Computed values

| Formula | System | Theory | Remark | Base-10 logarithm of the reaction rate in s⁻¹ per unoccupied site, starting from the gaseous reactant at 1 Torr and 25 °C | Base-10 logarithm of the reaction rate in s⁻¹ per unoccupied site, starting from the gaseous reactant at 1 Torr and 250 °C | Base-10 logarithm of the reaction rate in s⁻¹ per unoccupied site, starting from the gaseous reactant at 1 Torr and 600 °C | log10 of the forward rate constant (s⁻¹) at 25 °C, starting from the adsorbed reactant | log10 of the forward rate constant (s⁻¹) at 250 °C, starting from the adsorbed reactant | log10 of the forward rate constant (s⁻¹) at 600 °C, starting from the adsorbed reactant |
|---|---|---|---|---|---|---|---|---|---|
| α-cristobalite SiO2(101) with 4.9 NH2 per nm² | etch step (*O)3Si(NH2) + HF(g) → (*O)3SiF + NH3(g) (HF replacing NH2, with a neighbouring group of the surface as the proton's relay), 1.63 nm² cell | transition-state theory on RPBE//r2SCAN+rVV10 | r2SCAN+rVV10 missed its lab check on barriers; the surface is metastable, as it has a lower form | -17.1 | -9.3 | -5.2 | -13.4 | -2.7 | 2.9 |